Calculated properties

[rVV10] WMoSe2Te2 (#164), Nb_W defect, substitution level 1/6: substitution energy = -1.28 eV
[GGA-PBEsol] Hg2Zn4S3Se3 (#1), Cd_Zn defect (site 2 of 4), substitution level 1/8: substitution energy = 0.25 eV
[r²SCAN+rVV10] TiRuSi (Pnma), Ge substituting for Si, 1 in 8: DOS within ~0.4 eV of E_F = 0.443 states/eV per atom
[OFR2] D022 VAl3 (I4/mmm) (remark: doubtful: the average over energy may be far from the value at the Fermi level itself, and can even change the other way): DOS within ~0.4 eV of E_F = 0.269 states/eV per atom